First-principles data

Ca2In5Sn [Pbam]; r²SCAN; R at λ = 450 nm 80 %; R at λ = 550 nm 82 %; R at λ = 633 nm 82 %; R at λ = 650 nm 82 %
MgRhAl5 [P4/mmm]; r²SCAN; R at λ = 450 nm 66 %; R at λ = 550 nm 72 %; R at λ = 633 nm 70 %; R at λ = 650 nm 70 %
GaGeSb [R-3m]; r2SCAN+rVV10; R at λ = 450 nm 50 %; R at λ = 550 nm 46 %; R at λ = 633 nm 43 %; R at λ = 650 nm 43 %
Zr2GaSi [P2_1/m]; r²SCAN; R at λ = 450 nm 46 %; R at λ = 550 nm 48 %; R at λ = 633 nm 47 %; R at λ = 650 nm 47 %
Ca3InBi2N [Immm]; r2SCAN+rVV10; R at λ = 450 nm 49 %; R at λ = 550 nm 40 %; R at λ = 633 nm 35 %; R at λ = 650 nm 35 %
Rh2GaAl [P4/mmm]; r²SCAN; R at λ = 450 nm 45 %; R at λ = 550 nm 42 %; R at λ = 633 nm 45 %; R at λ = 650 nm 45 %
Nb14RuIr [Cmmm]; r²SCAN; R at λ = 450 nm 59 %; R at λ = 550 nm 64 %; R at λ = 633 nm 66 %; R at λ = 650 nm 66 %
Sc5Ru3 [P4/mmm]; r²SCAN; R at λ = 450 nm 41 %; R at λ = 550 nm 45 %; R at λ = 633 nm 51 %; R at λ = 650 nm 53 %
Tc3Ir [P6_3/mmc]; r²SCAN; R at λ = 450 nm 69 %; R at λ = 550 nm 60 %; R at λ = 633 nm 57 %; R at λ = 650 nm 57 %
Y6AsN2S2 [C2/m]; r²SCAN; R at λ = 450 nm 27 %; R at λ = 550 nm 26 %; R at λ = 633 nm 38 %; R at λ = 650 nm 40 %
Sc2Rh5GaB2 [P4/mbm]; r²SCAN; R at λ = 450 nm 44 %; R at λ = 550 nm 49 %; R at λ = 633 nm 49 %; R at λ = 650 nm 50 %
La3Ga3Si2 [Cmcm]; r²SCAN; R at λ = 450 nm 47 %; R at λ = 550 nm 45 %; R at λ = 633 nm 50 %; R at λ = 650 nm 50 %
Y5MgPd6 [Immm]; r²SCAN; R at λ = 450 nm 33 %; R at λ = 550 nm 49 %; R at λ = 633 nm 68 %; R at λ = 650 nm 69 %
La3Co2Sn7 [Cmmm]; r²SCAN; R at λ = 450 nm 52 %; R at λ = 550 nm 54 %; R at λ = 633 nm 54 %; R at λ = 650 nm 54 %
SrMg5Al2 [Immm]; r²SCAN; R at λ = 450 nm 73 %; R at λ = 550 nm 70 %; R at λ = 633 nm 68 %; R at λ = 650 nm 67 %
SrCuBi [P6_3/mmc]; r2SCAN+rVV10; R at λ = 450 nm 50 %; R at λ = 550 nm 56 %; R at λ = 633 nm 55 %; R at λ = 650 nm 53 %